Relaxed structures from a DFT study of O on As's site at the coherent twin boundary on (111) in GaAs (F-43m); a rotation twin

They can include metastable forms, forms that only their symmetry keeps from distorting, and reference structures, such as a clean host or a free molecule. Many lattices were held, and may come from another functional. Learned potentials proposed many of the starting structures, and made any amorphous part.

A periodic cell with the fault and a point defect at one site (119 As, 120 Ga and 1 O atoms, charge +1), relaxed in r2SCAN:
240
Lattice="12.0318 -6.9465 0 0 13.8931 0 0 0 32.7749" pbc="T T T"
Ga 4.009 0.044 0.034
Ga 2.04 3.454 0.034
Ga 5.978 3.453 0.035
As 6.016 -3.473 2.449
As 10.022 -3.472 2.449
As 0.001 0.004 2.444
As 8.016 0.004 2.443
As 12.029 0.005 2.449
As 10.027 3.474 2.449
As 4.008 6.945 2.444
As 8.019 6.951 2.449
As 2.001 10.421 2.449
As 4.008 0.047 2.536
As 2.041 3.454 2.535
As 5.975 3.453 2.536
Ga 8.019 -4.629 3.272
Ga 12.026 -4.627 3.258
Ga 6.014 -1.159 3.258
Ga 10.021 -1.153 3.251
Ga 8.023 2.32 3.258
Ga 12.03 2.318 3.272
Ga 1.999 5.794 3.258
Ga 6.018 5.793 3.259
Ga 10.028 5.793 3.251
Ga 4.009 9.26 3.251
Ga 2.003 12.734 3.259
Ga 4.007 2.318 3.539
As 8.019 -4.63 5.726
As 2.06 -1.084 5.705
As 5.957 -1.088 5.704
As 10.011 -1.148 5.703
As 0.087 2.333 5.704
O 4.003 2.321 5.724
As 7.931 2.334 5.704
As 12.029 2.319 5.726
As 2.034 5.708 5.704
As 5.981 5.706 5.705
As 10.037 5.799 5.703
As 4.008 9.249 5.703
Ga 10.073 -5.783 6.547
Ga 7.994 -2.275 6.547
Ga 12.017 -2.305 6.53
Ga 9.978 1.163 6.547
Ga 2.22 1.287 6.456
Ga 5.806 1.28 6.46
Ga 4.007 4.385 6.457
Ga 8.032 4.642 6.531
Ga 2.024 8.065 6.547
Ga 5.993 8.064 6.547
Ga 0.025 11.621 6.547
Ga 4.008 11.566 6.53
As 2.062 1.194 8.941
As 5.955 1.194 8.944
As 4.008 4.565 8.942
As 10.038 -5.781 9.004
As 8.008 -2.305 9.004
As 12.015 -2.305 8.99
As 10.012 1.165 9.004
As 8.034 4.642 8.991
As 2.005 8.093 9.004
As 6.012 8.092 9.004
As 0.009 11.588 9.004
As 4.008 11.563 8.991
Ga 8.019 -4.63 9.82
Ga 2.021 -1.141 9.792
Ga 5.995 -1.142 9.792
Ga 10.013 -1.15 9.829
Ga 0.02 2.326 9.792
Ga 7.998 2.326 9.792
Ga 12.029 2.317 9.82
Ga 2.007 5.767 9.792
Ga 6.01 5.767 9.792
Ga 10.035 5.797 9.83
Ga 4.008 9.251 9.829
Ga 4.008 2.318 9.898
As 8.019 -4.629 12.269
As 10.025 -1.156 12.275
As 2.006 -1.141 12.251
As 6.011 -1.142 12.252
As 0.012 2.313 12.251
As 4.009 2.317 12.323
As 8.006 2.313 12.252
As 12.03 2.317 12.269
As 2.015 5.781 12.252
As 6.003 5.781 12.251
As 10.025 5.791 12.275
As 4.009 9.264 12.275
Ga 6.015 -3.462 13.082
Ga 10.033 -3.477 13.082
Ga 0.001 0.003 13.091
Ga 4.009 -0.007 13.107
Ga 8.017 0.003 13.091
Ga 1.996 3.479 13.107
Ga 6.021 3.479 13.107
Ga 10.017 3.469 13.082
Ga 0.007 6.944 13.082
Ga 4.008 6.945 13.091
Ga 8.01 6.944 13.082
Ga 2.003 10.431 13.082
As 6.014 -3.468 15.539
As 10.029 -3.475 15.539
As -0.001 0.001 15.544
As 8.019 0.001 15.544
As 10.021 3.472 15.539
As 0.002 6.945 15.539
As 4.009 6.947 15.544
As 8.015 6.945 15.539
As 2.004 10.425 15.539
As 4.009 -0.002 15.557
As 2.001 3.476 15.557
As 6.017 3.476 15.557
Ga 8.022 -2.316 16.362
Ga 12.028 -2.313 16.373
Ga 2.002 1.158 16.373
Ga 6.015 1.158 16.373
Ga 10.027 1.157 16.362
Ga 4.009 4.633 16.373
Ga 8.022 4.633 16.373
Ga 12.028 4.63 16.362
Ga 2.003 8.108 16.362
Ga 6.014 8.108 16.362
Ga 10.022 8.104 16.362
Ga 4.009 11.576 16.373
As 8.021 -2.316 18.82
As 12.029 -2.314 18.828
As 2.003 1.158 18.827
As 6.015 1.158 18.827
As 10.026 1.157 18.82
As 4.009 4.632 18.827
As 8.021 4.632 18.828
As 12.029 4.63 18.82
As 2.004 8.106 18.82
As 6.015 8.106 18.82
As 10.024 8.104 18.82
As 4.009 11.576 18.828
Ga 8.02 -4.631 19.643
Ga 12.028 -4.632 19.644
Ga 6.016 -1.159 19.645
Ga 10.023 -1.157 19.645
Ga 4.009 2.315 19.646
Ga 8.022 2.315 19.644
Ga 12.03 2.315 19.643
Ga 2.004 5.791 19.644
Ga 6.014 5.791 19.645
Ga 10.027 5.79 19.645
Ga 4.009 9.26 19.645
Ga 2.002 12.734 19.645
As 8.02 -4.631 22.1
As 12.03 -4.633 22.102
As 6.016 -1.158 22.102
As 10.025 -1.158 22.102
As 4.01 2.315 22.102
As 8.021 2.314 22.102
As 2.005 5.79 22.102
As 6.014 5.79 22.102
As 10.026 5.789 22.102
As -0.001 9.262 22.1
As 4.01 9.261 22.102
As 2.003 12.735 22.102
Ga 6.014 -3.474 22.925
Ga 10.025 -3.473 22.925
Ga 4.009 -0.002 22.924
Ga 8.021 -0.001 22.93
Ga 12.03 -0.001 22.925
Ga 2.003 3.473 22.924
Ga 6.015 3.473 22.924
Ga 10.025 3.473 22.925
Ga 4.009 6.947 22.93
Ga 8.02 6.946 22.925
Ga 12.029 6.945 22.93
Ga 2.004 10.419 22.925
As 6.015 -3.472 25.398
As 10.027 -3.474 25.398
As 4.01 -0.001 25.397
As 8.023 -0.002 25.405
As 2.004 3.473 25.397
As 6.016 3.473 25.397
As 10.025 3.472 25.398
As 0 6.946 25.398
As 4.01 6.95 25.405
As 8.019 6.946 25.398
As 12.028 6.945 25.405
As 2.004 10.421 25.398
Ga 8.021 -4.631 26.216
Ga 2.006 -1.157 26.219
Ga 6.015 -1.157 26.219
Ga 10.032 -1.161 26.224
Ga 0 2.316 26.219
Ga 4.01 2.316 26.213
Ga 8.02 2.316 26.219
Ga 2.005 5.788 26.219
Ga 6.015 5.788 26.219
Ga 10.02 5.786 26.224
Ga 0 9.262 26.216
Ga 4.01 9.269 26.224
As 8.02 -4.631 28.673
As 2.003 -1.156 28.68
As 6.015 -1.156 28.681
As 10.037 -1.164 28.686
As 0 2.315 28.681
As 4.01 2.316 28.673
As 8.019 2.315 28.681
As 2.006 5.789 28.681
As 6.013 5.789 28.681
As 10.014 5.783 28.687
As -0.001 9.262 28.673
As 4.009 9.275 28.686
Ga 4.01 -2.299 29.514
Ga 8.024 -2.315 29.489
Ga 2.007 1.16 29.492
Ga 6.012 1.16 29.491
Ga 10.028 1.156 29.489
Ga 0.013 4.624 29.513
Ga 4.01 4.628 29.492
Ga 8.006 4.624 29.514
Ga 12.027 4.631 29.489
Ga 2.006 8.108 29.489
Ga 6.014 8.108 29.489
Ga 10.023 8.102 29.489
As 8.024 -2.315 31.949
As 10.029 1.156 31.949
As 12.026 4.631 31.949
As 2.005 8.11 31.949
As 6.013 8.11 31.949
As 10.022 8.102 31.949
As 4.009 -2.286 31.988
As 2.004 1.159 31.959
As 6.015 1.159 31.959
As 0.022 4.619 31.987
As 4.009 4.633 31.959
As 7.996 4.618 31.988
Ga 6.017 -3.467 32.766
Ga 10.028 -3.476 32.766
Ga 8.024 -0.001 32.762
Ga 10.022 3.47 32.766
Ga 0.004 6.948 32.766
Ga 8.014 6.948 32.766
Ga 12.026 6.946 32.762
Ga 4.009 6.953 32.763
Ga 2.002 10.426 32.766

A periodic cell with the fault and a point defect at one site (119 As, 120 Ga and 1 O atoms, charge +1), relaxed in r2SCAN:
240
Lattice="12.0318 -6.9465 0 0 13.8931 0 0 0 32.7749" pbc="T T T"
As 10.024 -3.472 2.435
As 4.011 -0.005 2.429
As 8.023 -0.002 2.432
As 12.029 0.001 2.435
As 2.002 3.474 2.429
As 6.02 3.474 2.429
As 10.031 3.474 2.435
As 4.011 6.946 2.432
As 8.025 6.947 2.435
As 2.006 10.415 2.435
As 6.017 10.415 2.435
As 0 13.892 2.432
Ga 12.029 -4.632 3.24
Ga 6.019 -1.162 3.24
Ga 4.012 2.315 3.222
Ga 8.026 2.315 3.24
Ga 2.004 5.791 3.24
Ga 6.019 5.791 3.24
Ga 2.005 12.731 3.24
Ga 8.022 -4.632 3.255
Ga 10.026 -1.158 3.252
Ga 10.029 5.789 3.252
Ga 0.001 9.261 3.255
Ga 4.012 9.259 3.252
As 8.022 -4.631 5.717
As 12.023 -4.627 5.701
As 6.018 -1.168 5.701
As 10.023 -1.156 5.714
As 4.011 2.315 5.688
As 8.031 2.32 5.701
As 1.997 5.795 5.701
As 6.025 5.795 5.701
As 10.031 5.791 5.714
As 0.001 9.262 5.717
As 4.011 9.258 5.714
As 2.005 12.725 5.701
Ga 10.027 -5.788 6.541
Ga 8.022 -2.316 6.541
Ga 12.03 -2.314 6.526
Ga 1.997 1.153 6.482
Ga 6.026 1.153 6.482
Ga 10.028 1.159 6.541
Ga 4.012 4.642 6.482
Ga 8.025 4.633 6.526
Ga 2.005 8.105 6.541
Ga 6.018 8.105 6.541
Ga 0.001 11.577 6.541
Ga 4.012 11.575 6.526
As 10.032 -5.782 9.017
As 8.014 -2.313 9.017
As 12.023 -2.309 8.999
As 1.959 1.132 8.982
As 6.062 1.132 8.982
As 10.021 1.164 9.017
As 8.03 4.637 8.998
As 4.011 4.685 8.982
As 2.003 8.098 9.017
As 6.018 8.098 9.017
As 0.008 11.58 9.017
As 4.011 11.568 8.998
Ga 4.011 2.316 9.356
Ga 8.021 -4.63 9.842
Ga 12.023 -4.607 9.845
Ga 6 -1.177 9.845
Ga 10.019 -1.153 9.833
Ga 8.03 2.34 9.845
Ga 1.98 5.785 9.845
Ga 6.041 5.785 9.845
Ga 10.033 5.794 9.833
Ga 0 9.263 9.842
Ga 4.01 9.255 9.833
Ga 2.021 12.716 9.845
As 8.021 -4.63 12.293
As 10.042 -1.165 12.282
As 2.063 -1.039 12.291
As 5.958 -1.039 12.291
As 0.131 2.308 12.291
As 7.89 2.309 12.291
As 2.078 5.681 12.291
As 5.943 5.68 12.291
As 10.011 5.781 12.282
As 0 9.264 12.293
As 4.011 9.281 12.282
O 4.009 2.316 12.754
Ga 10.089 -3.488 13.103
Ga 5.998 -3.41 13.103
Ga 8.029 -0.003 13.097
Ga 4.01 0.326 13.125
Ga 2.286 3.312 13.125
Ga 5.733 3.312 13.125
Ga 9.962 3.459 13.103
Ga 0.045 6.901 13.103
Ga 7.976 6.9 13.103
Ga 12.023 6.943 13.097
Ga 4.01 6.957 13.097
Ga 2.023 10.484 13.103
As 6.019 -3.461 15.55
As 10.035 -3.479 15.55
As 10.019 3.467 15.55
As 8.011 6.945 15.55
As 2.003 10.432 15.55
As 0.003 0.003 15.553
As 4.011 0.045 15.562
As 8.018 0.003 15.552
As 2.043 3.453 15.563
As 5.978 3.453 15.562
As 0.011 6.945 15.55
As 4.011 6.944 15.552
Ga 4.01 -2.301 16.348
Ga 0.012 4.625 16.348
Ga 8.009 4.625 16.348
Ga 8.028 -2.31 16.371
Ga 2 1.156 16.413
Ga 6.021 1.156 16.413
Ga 10.026 1.151 16.371
Ga 4.01 4.638 16.413
Ga 12.025 4.636 16.371
Ga 2.012 8.109 16.371
Ga 6.009 8.109 16.371
Ga 10.027 8.098 16.371
As 4.011 -2.302 18.808
As 8.026 -2.316 18.823
As 10.03 1.155 18.823
As 0.012 4.625 18.808
As 8.01 4.625 18.808
As 12.028 4.63 18.823
As 2.006 8.109 18.823
As 6.015 8.11 18.823
As 10.023 8.102 18.823
As 2.001 1.156 18.853
As 6.02 1.156 18.853
As 4.011 4.636 18.853
Ga 8.021 -4.631 19.644
Ga 12.025 -4.63 19.65
Ga 6.018 -1.164 19.65
Ga 10.035 -1.162 19.636
Ga 8.028 2.317 19.65
Ga 2.001 5.795 19.65
Ga 6.02 5.795 19.65
Ga 10.018 5.784 19.635
Ga 0 9.262 19.644
Ga 4.011 9.272 19.635
Ga 2.003 12.729 19.65
Ga 4.011 2.316 19.659
As 8.021 -4.632 22.096
As 12.029 -4.63 22.099
As 6.016 -1.162 22.099
As 10.031 -1.161 22.09
As 4.011 2.315 22.106
As 8.025 2.316 22.099
As 2.003 5.79 22.099
As 6.019 5.79 22.099
As 10.023 5.786 22.089
As 0 9.261 22.096
As 4.011 9.266 22.09
As 2.005 12.731 22.099
Ga 10.024 -3.473 22.923
Ga 4.01 -0.003 22.923
Ga 8.024 -0.003 22.916
Ga 12.03 0 22.923
Ga 2.003 3.473 22.923
Ga 6.018 3.473 22.923
Ga 10.028 3.473 22.922
Ga 4.01 6.949 22.915
Ga 8.023 6.947 22.922
Ga 12.029 6.944 22.915
Ga 2.005 10.416 22.923
Ga 6.016 10.416 22.923
As 10.026 -3.474 25.389
As 4.011 -0.003 25.39
As 8.022 -0.002 25.385
As 2.005 3.472 25.39
As 6.017 3.472 25.39
As 10.028 3.473 25.389
As -0.001 6.945 25.389
As 4.011 6.946 25.385
As 8.023 6.945 25.389
As 2.006 10.417 25.389
As 6.016 10.417 25.389
As 0 13.891 25.385
Ga 8.022 -4.632 26.208
Ga 6.018 -1.16 26.206
Ga 10.026 -1.159 26.208
Ga 0 2.314 26.206
Ga 4.011 2.314 26.206
Ga 8.023 2.314 26.206
Ga 2.006 5.789 26.206
Ga 6.017 5.789 26.206
Ga 10.028 5.788 26.208
Ga 0.001 9.261 26.208
Ga 4.012 9.259 26.208
Ga 2.005 12.733 26.206
As 6.016 -1.16 28.661
As 10.026 -1.159 28.662
As 0 2.313 28.661
As 4.011 2.313 28.661
As 8.022 2.313 28.661
As 2.005 5.787 28.661
As 6.016 5.787 28.661
As 10.028 5.787 28.662
As 0 9.26 28.662
As 4.011 9.259 28.662
As 8.022 9.26 28.662
As 2.005 12.733 28.661
Ga 10.027 -5.79 29.476
Ga 8.021 -2.318 29.476
Ga 2.006 1.156 29.475
Ga 6.017 1.156 29.475
Ga 10.027 1.156 29.477
Ga 0 4.629 29.475
Ga 4.011 4.629 29.475
Ga 8.023 4.629 29.475
Ga 2.006 8.102 29.476
Ga 6.017 8.102 29.476
Ga 0.001 11.575 29.476
Ga 4.011 11.575 29.475
As 10.027 -5.79 31.935
As 8.02 -2.318 31.935
As 12.03 -2.316 31.934
As 2.006 1.156 31.933
As 6.017 1.156 31.933
As 10.027 1.157 31.935
As 4.011 4.629 31.933
As 8.024 4.63 31.934
As 2.005 8.101 31.935
As 6.017 8.101 31.935
As 0.002 11.575 31.935
As 4.011 11.573 31.934
Ga 10.026 -3.474 32.749
Ga 4.012 -0.003 32.744
Ga 8.022 -0.002 32.747
Ga 2.005 3.472 32.744
Ga 6.018 3.472 32.744
Ga 10.029 3.473 32.749
Ga -0.001 6.946 32.749
Ga 4.012 6.945 32.747
Ga 8.024 6.946 32.749
Ga 2.006 10.416 32.749
Ga 6.017 10.416 32.749
Ga 0.001 13.891 32.747

A periodic cell with the fault and a point defect at one site (119 As, 120 Ga and 1 O atoms, charge +1), relaxed in r2SCAN:
240
Lattice="12.0318 -6.9465 0 0 13.8931 0 0 0 32.7749" pbc="T T T"
As 6.028 -3.476 2.449
As 4.021 -0.006 2.45
As 8.032 -0.006 2.446
As 6.027 3.468 2.45
As 10.035 3.465 2.449
As 10.045 -3.485 2.456
As 0.009 -0.006 2.451
As 2.015 3.468 2.451
As 0.02 6.937 2.456
As 4.021 6.942 2.451
As 8.023 6.934 2.455
As 2.017 10.425 2.456
Ga 2.016 -1.151 3.28
Ga 6.029 -1.16 3.267
Ga 10.04 -1.165 3.256
Ga 0.022 2.302 3.28
Ga 4.022 2.31 3.255
Ga 8.03 2.306 3.267
Ga 2.028 5.777 3.28
Ga 6.016 5.777 3.28
Ga 10.035 5.781 3.262
Ga 0.014 9.257 3.259
Ga 4.022 9.259 3.262
Ga 8.033 9.253 3.259
As 6.031 -1.162 5.73
As 10.043 -1.167 5.712
As 2.024 -1.145 5.749
As 0.037 2.297 5.75
As 4.032 2.303 5.72
As 8.033 2.305 5.729
As 2.04 5.766 5.75
As 6.014 5.767 5.748
As 10.042 5.779 5.719
As 8.038 9.247 5.717
As 0.021 9.255 5.717
As 4.027 9.254 5.719
Ga 10.047 -5.799 6.538
Ga 4.026 -2.326 6.543
Ga 8.04 -2.329 6.528
Ga 10.047 1.149 6.528
Ga 0.015 4.623 6.532
Ga 8.038 4.624 6.542
Ga 2.025 8.092 6.538
Ga 6.031 8.092 6.537
Ga 0.019 11.572 6.537
Ga 2.061 1.169 6.609
Ga 6.022 1.155 6.555
Ga 4.029 4.579 6.609
As 10.054 -5.805 9.012
As 4.024 -2.319 9.013
As 8.049 -2.34 8.998
As 6.048 1.139 9.043
As 10.061 1.145 8.998
As 0.006 4.627 9.005
As 8.03 4.621 9.013
As 2.033 8.088 9.012
As 6.032 8.095 9.008
As 0.016 11.568 9.008
As 2.094 1.183 9.128
As 4.033 4.541 9.128
Ga 6.052 -1.186 9.811
Ga 10.034 -1.163 9.824
Ga 0.026 2.317 9.806
Ga 8.063 2.297 9.811
Ga 2.016 5.765 9.806
Ga 6.021 5.786 9.829
Ga 10.038 5.772 9.822
Ga 8.041 9.244 9.823
Ga 0.025 9.253 9.823
Ga 4.03 9.26 9.822
Ga 2.01 12.731 9.829
Ga 4.137 2.242 10.124
O 4.414 2.082 12.118
As 11.977 -4.656 12.267
As 10.032 -1.161 12.279
As 6.03 -1.13 12.256
As 2.073 -1.043 12.273
As 8.004 2.29 12.256
As 5.951 5.672 12.272
As 1.999 5.848 12.267
As 10.02 5.795 12.276
As 7.975 9.231 12.276
As 0.002 9.317 12.276
As 4.002 9.265 12.277
Ga 4.119 0.26 12.938
Ga 5.843 3.248 12.937
Ga 5.987 -3.453 13.102
Ga 9.963 -3.474 13.115
Ga 8.035 -0.009 13.096
Ga 12 0.055 13.116
Ga 9.993 3.488 13.102
Ga 7.974 6.887 13.101
Ga 4.029 6.951 13.118
Ga 2.032 10.49 13.101
Ga 0.005 13.874 13.118
Ga 1.621 3.695 13.252
As 4.004 0.093 15.436
As 5.931 3.432 15.436
As 5.994 -3.45 15.547
As 9.995 3.48 15.548
As 7.986 6.949 15.545
As 1.985 10.449 15.545
As 9.991 -3.468 15.562
As 7.998 0.013 15.551
As 12.009 0.028 15.562
As 1.981 3.487 15.608
As 3.992 6.968 15.559
As 12.004 6.951 15.56
Ga 3.99 -2.252 16.305
Ga 7.955 4.616 16.305
Ga 7.992 -2.294 16.383
Ga 11.97 -2.281 16.395
Ga 1.986 1.141 16.365
Ga 5.99 1.172 16.378
Ga 9.993 1.171 16.383
Ga 12.001 4.637 16.378
Ga 4.015 4.656 16.365
Ga 1.988 8.131 16.377
Ga 5.995 8.127 16.378
Ga 9.994 8.105 16.377
As 3.99 -2.274 18.776
As 7.999 -2.304 18.832
As 12.009 -2.303 18.839
As 1.991 1.168 18.816
As 5.996 1.169 18.824
As 10.005 1.17 18.832
As 3.994 4.638 18.816
As 7.975 4.627 18.776
As 12.008 4.639 18.826
As 1.988 8.124 18.825
As 5.997 8.12 18.826
As 10.001 8.109 18.825
Ga 12.011 -4.628 19.64
Ga 1.986 -1.147 19.64
Ga 5.991 -1.145 19.645
Ga 3.994 2.324 19.647
Ga 7.998 2.329 19.645
Ga 1.992 5.805 19.64
Ga 5.996 5.8 19.64
Ga 9.987 5.785 19.623
Ga 3.993 9.297 19.623
Ga 8.001 -4.619 19.651
Ga 9.999 -1.143 19.655
Ga 12.011 2.326 19.651
As 8.006 -4.623 22.1
As 12.017 -4.624 22.093
As 1.99 -1.149 22.092
As 5.997 -1.149 22.096
As 10.011 -1.149 22.104
As 3.995 2.324 22.097
As 8.004 2.326 22.096
As 12.017 2.324 22.1
As 1.992 5.798 22.092
As 6.001 5.797 22.091
As 10.002 5.791 22.081
As 3.996 9.282 22.081
Ga 6 -3.464 22.924
Ga 10.012 -3.467 22.925
Ga 3.994 0.008 22.925
Ga 8.003 0.01 22.923
Ga 12.019 0.008 22.925
Ga 1.99 3.481 22.923
Ga 5.999 3.483 22.925
Ga 10.009 3.481 22.924
Ga 12.011 6.95 22.912
Ga 3.997 6.962 22.912
Ga 8.005 6.952 22.922
Ga 1.992 10.429 22.922
As 6.008 -3.469 25.392
As 10.019 -3.469 25.392
As 4.002 0.004 25.392
As 8.013 0.005 25.391
As 12.025 0.004 25.392
As 1.997 3.478 25.391
As 6.008 3.478 25.392
As 10.018 3.478 25.392
As 12.022 6.949 25.383
As 4.003 6.954 25.383
As 8.014 6.95 25.39
As 1.998 10.424 25.39
Ga 8.015 -4.628 26.214
Ga 12.025 -4.629 26.212
Ga 1.996 -1.153 26.212
Ga 6.009 -1.154 26.215
Ga 10.02 -1.153 26.214
Ga 4.003 2.32 26.214
Ga 8.014 2.32 26.215
Ga 12.026 2.32 26.214
Ga 2.001 5.795 26.212
Ga 6.008 5.795 26.212
Ga 10.02 5.793 26.214
Ga 4.004 9.266 26.214
As 8.019 -4.631 28.669
As 12.029 -4.632 28.669
As 2.002 -1.156 28.668
As 6.015 -1.157 28.671
As 10.025 -1.157 28.669
As 4.008 2.317 28.669
As 8.02 2.316 28.67
As 12.03 2.317 28.669
As 2.004 5.791 28.669
As 6.013 5.791 28.668
As 10.025 5.79 28.669
As 4.009 9.263 28.669
Ga 10.024 -5.789 29.49
Ga 4.009 -2.314 29.486
Ga 8.022 -2.316 29.489
Ga 2.004 1.159 29.488
Ga 6.014 1.159 29.488
Ga 10.027 1.158 29.489
Ga 0 4.631 29.485
Ga 4.01 4.632 29.487
Ga 8.019 4.632 29.486
Ga 12.031 4.632 29.489
Ga 2.005 8.106 29.49
Ga 6.015 8.105 29.489
As 4.015 -2.317 31.945
As 8.028 -2.319 31.949
As 2.009 1.156 31.947
As 6.019 1.156 31.946
As 10.033 1.153 31.949
As 0.005 4.628 31.945
As 4.014 4.629 31.947
As 8.024 4.628 31.945
As 2.01 8.106 31.95
As 6.019 8.103 31.948
As 0.003 11.576 31.948
As 10.028 8.1 31.95
Ga 6.021 -3.474 32.764
Ga 10.036 -3.479 32.768
Ga 0.005 -0.002 32.765
Ga 4.015 -0.002 32.763
Ga 8.026 -0.002 32.762
Ga 2.01 3.471 32.763
Ga 6.021 3.472 32.763
Ga 10.03 3.469 32.764
Ga 0.01 6.942 32.768
Ga 4.015 6.944 32.764
Ga 8.022 6.941 32.768
Ga 2.011 10.423 32.768
